Calculated properties

## 2H-tungsten disulfide, S-site Cl (ClS)
DD-RSH-CAM results
remark: this method missed its lab check
(0/+1) charge transition level above the VBM: 1.08 eV
(0/+1) charge transition level below the CBM: 0.54 eV

## hafnium oxide [Pca21, #29], missing O atom (VO), O site with 4 Hf ligands, mean bond length 2.18 Å, net spin moment 1 μB when the charge is +1 and 0 μB when it is 0, metastable geometry at charge +1
HSE06 results
(0/+1) charge transition level above the VBM: 3.85 eV
(0/+1) charge transition level below the CBM: 2.24 eV